| Compound | Symmetry | System | Functional | Result | experiment |
|---|---|---|---|---|---|
| monoclinic Mg$_{2}$Ni$_{3}$O$_{8}$ | C2/m, no. 12 | - | r2SCAN+U | density 4.68 g/cm³; energy above competing phases 74 meV/atom | - |
| monoclinic LaSiBO$_{5}$ | Pc, no. 7 | - | HSE06 | calculated band gap 6.91 eV | - |
| orthorhombic ordered AlTiTa$_{0.5}$Nb$_{0.5}$O$_{6}$ | Pma2, no. 28 | - | r²SCAN | net moment 0.00 μB/atom | - |
| baddeleyite-type titanium dioxide | P2$_{1}$/c, no. 14 | (111) surface plane | r²SCAN | surface energy 1.11 J/m2 | TiO2 (rutile, P42/mnm): mean surface energy = 2.2 J/m² (calorimetry) |
| monoclinic sodium orthotantalate | C2/c, no. 15 | gap: G0W0 | the Bethe-Salpeter equation (on r2SCAN's bands) | binding energy of the lowest singlet exciton by the Bethe-Salpeter equation 1.969 eV; height of the first bright exciton above the lowest singlet 207 meV; separation of the lowest singlet from the first that isn't dark 44 meV; total oscillator strength of the first bright exciton 0.13 per nm³; best-polarised oscillator strength of the first bright exciton 0.4 per nm³; height of the lowest singlet exciton above the lowest triplet 476.2 meV | - |
| triclinic Pb$_{7}$Bi$_{4}$Te$_{11}$Se$_{2}$ | P$\bar{1}$, no. 2 | - | HSE06 | calculated band gap 1.13 eV | - |
| hexagonal Sc$_{2}$Ti$_{3}$Sn$_{3}$ | P6$_{3}$/mcm, no. 193 | (0001) surface plane | r²SCAN | surface energy 0.97 J/m2 | - |
| orthorhombic Tl$_{2}$NiMnO$_{6}$ | Ibca, no. 73 | - | r2SCAN+U | bulk modulus 155 GPa | - |
| orthorhombic NbW$_{3}$C$_{3}$N | Pmm2, no. 25 | - | r²SCAN | volume 10.5 Å³/atom | - |
| orthorhombic ordered Ga$_{0.75}$Al$_{0.25}$N | Pmn2$_{1}$, no. 31 | temperature: 300, mass of: Al, mass: 69.7 | Boltzmann equation in PET-MAD, on a structure that the potential relaxed and DFT didn't, with Al's mass set to 69.7 | mean lattice thermal conductivity at 300 K by the Boltzmann equation in a learned potential, with one element's mass changed 187.51 W/(m K); lattice thermal conductivity in its best direction at 300 K by the Boltzmann equation in a learned potential, with one element's mass changed 191.67 W/(m K); lattice thermal conductivity in its worst direction at 300 K by the Boltzmann equation in a learned potential, with one element's mass changed 182.28 W/(m K); ratio of the best direction's lattice thermal conductivity to the worst's at 300 K by the Boltzmann equation in a learned potential, with one element's mass changed 1.05; mean lattice thermal conductivity with one isotope of each element at 300 K by the Boltzmann equation in a learned potential, with one element's mass changed 234.54 W/(m K); mean width of the phonons, as a share of their frequency, at 300 K by the Boltzmann equation in a learned potential, with one element's mass changed 0.20 % | - |
| SmY2Ta3O12 | C2/c | - | r²SCAN | Young's modulus 196 GPa | - |
| tetragonal TcRuSi | I4mm, no. 107 | spin-orbit: if heavy | isotropic Eliashberg theory in r2SCAN | superconducting temperature by isotropic Eliashberg theory in r2SCAN, with any correction for spin-orbit coupling 6.7 K | - |
| rhombohedral AuAlO$_{2}$ | R$\bar{3}$m, no. 166 | (01$\bar{1}$2) surface plane | r²SCAN | surface energy 1.01 J/m2 | - |
| monoclinic ordered Cs$_{1.5}$Rb$_{0.5}$PbGe | C2, no. 5 | - | G₀W₀@r2SCAN (with r2SCAN's spin-orbit coupling added) | calculated least direct gap by G0W0 with spin-orbit coupling 1.62 eV; calculated excess of the least direct gap over the band gap by G0W0 with spin-orbit coupling 0.14 eV | - |
| orthorhombic Cr$_{2}$SiB$_{2}$ | Cmmm, no. 65 | - | r²SCAN | bulk modulus 291 GPa | - |
| hexagonal HgGe$_{4}$Si$_{3}$O$_{12}$ | P6$_{3}$, no. 173 | - | HSE06 | calculated least direct gap 4.77 eV; density 3.15 g/cm³ | - |
| tetragonal Y$_{5}$Zn$_{2}$Bi | I4/mcm, no. 140 | - | r²SCAN | volume 26.8 Å³/atom | - |
| orthorhombic Rb$_{5}$TaTl$_{2}$As$_{4}$ | Pnma, no. 62 | - | r2SCAN+rVV10 | energy of formation -0.58 eV/atom | - |
| Tl5SrTiNbSe8 | P21 | start: r²SCAN | GW (G₀W₀@r2SCAN) | calculated band gap 2.71 eV | - |
| monoclinic tin arsenide | C2/m, no. 12 | - | r²SCAN | density 5.53 g/cm³; energy above competing phases -19 meV/atom; cohesive energy 3.14 eV/atom | - |
| orthorhombic WCoB | Pnma, no. 62 | - | PBEsol | density 14.02 g/cm³; energy above competing phases -56 meV/atom; states at Fermi level 0.21 per eV per atom | density = 13.69 g/cm³ |
| orthorhombic FeCoB$_{2}$ | Pmc2$_{1}$, no. 26 | - | r²SCAN | density 7.27 g/cm³; energy above competing phases 41 meV/atom; states at Fermi level 0.32 per eV per atom | - |
| monoclinic Lu$_{2}$CrSbO$_{7}$ | C2/c, no. 15 | temperature: 300 | Boltzmann equation in r2SCAN+U | mean width of the phonons, as a share of their frequency, in r2SCAN+U at 300 K 3.3 % | - |
| Rb2BrCl5 | R-3m | - | r2SCAN+rVV10 | shear modulus 8 GPa; Young's modulus 21 GPa | - |
| cubic Zn$_{2}$W$_{3}$O$_{8}$ | P2$_{1}$3, no. 198 | - | r2SCAN+U | calculated least direct gap 2.19 eV; calculated band gap with spin-orbit coupling 2.11 eV | - |
| Cu4CdZnO8 | I-4 | temperature: 900, bands: hse06, carriers: electrons, doping: 19 | strained cells' stresses (r2SCAN) | longitudinal modulus, as AMSET was given it 227 GPa | - |
| CSe2 | I-42d | - | r2SCAN+rVV10 | net moment 0.00 μB/atom | - |
| AgNiCoPdO4 | P2/m | - | r²SCAN | shear modulus 53 GPa; Young's modulus 145 GPa | - |
| SrNiO3 | R32 | temperature: 600, bands: hse06, doping: 19 | Boltzmann transport at a constant relaxation time (r2SCAN's bands fitted to HSE06's, with spin-orbit coupling) | Seebeck coefficient with 10¹⁹ electrons per cm³ at 600 K from the bands alone -532 μV/K; conductivity mass with 10¹⁹ electrons per cm³ at 600 K 1.92 mₑ; complexity factor with 10¹⁹ electrons per cm³ at 600 K 2.1; peak power factor with electrons at 600 K for 10 fs 26.9 μW/(cm K²); peak power factor with electrons at 600 K for 10 fs along the best axis 38.9 μW/(cm K²); ratio of the best axis's peak power factor with electrons at 600 K to the worst axis's at that doping 14.0 | - |
| cubic BeRh$_{2}$O$_{4}$ | Fd$\bar{3}$m, no. 227 | - | r²SCAN | energy of formation -1.36 eV/atom | - |
| tetragonal KBa$_{2}$V$_{4}$Si$_{2}$N$_{11}$ | P4bm, no. 100 | - | r²SCAN | volume 14.5 Å³/atom | - |
| rhombohedral RuRh$_{3}$ | R$\bar{3}$m, no. 166 | (10$\bar{1}$7) surface plane | PBEsol | work function 4.98 eV | - |